amorphous SiO2 with surface densities of 2.1 OSi(CH3)3 and 2.1 OH per nm², C atom (in C7H6O; bonded to H and 2 C; one of 5 alike) of reacted benzaldehyde (turned into C8H9O (with CH3 from the slab, on Si)), surface coverage 0.69 nm⁻² | r2SCAN ΔSCF on r2SCAN+rVV10 geometries (remark: its lab check passed, but had no case like this; one small patch, and a learned potential made the glass; the surface is metastable, as it has a lower form; other products may be lower) | C 1s binding energy (referenced to the vacuum level of the adsorbate-free surface, calibrated to one measured line) 289.26 eV
hydroxylated α-Al2O3(0001) surface with 15.3 bridging OH groups per nm², C atom (in a molecule with no bond to the surface; bonded to 2 H, N and C; one of 2 alike) of intact adsorbed trimethyl(pyrrolidino)silane, surface coverage 0.73 nm⁻² | r2SCAN ΔSCF on r2SCAN+rVV10 geometries (remark: its lab check passed, but had no case like this) | C 1s binding energy (referenced to the vacuum level of the adsorbate-free surface, calibrated to one measured line) 290.13 eV